Simulation summary

gas-phase electron-impact dissociative ionization e + Ni(CO)(N₂) → Ni(N₂)⁺ + CO + 2e
functional: PBE0-D3(BJ)//ωB97X-D3(BJ)
remark: not checked against measurements
thermochemical threshold at 0 K: 9.20 eV

RuCl₃ + F⁺ + 2e⁻ channel in the electron ionization of gas-phase RuFCl₃
functional: r2SCAN-D4//ωB97X-D3(BJ)
remark: not checked against measurements; a ground state's spin is unsure
thermochemical threshold at 0 K: 20.90 eV

gas-phase dissociative ionization e⁻ + P(tBu) → P⁺ + tBu + 2 e⁻
functional: B2GP-PLYP-D3(BJ)//ωB97X-D3(BJ)
remark: not checked against measurements
thermochemical threshold at 0 K: 12.71 eV

gas-phase reaction e + (MgBr₂)2 → MgBr₂⁺ + MgBr₂ + 2e (dissociative ionisation)
functional: ωB97M-V//ωB97X-D3(BJ)
remark: not checked against measurements
thermochemical threshold at 0 K: 11.99 eV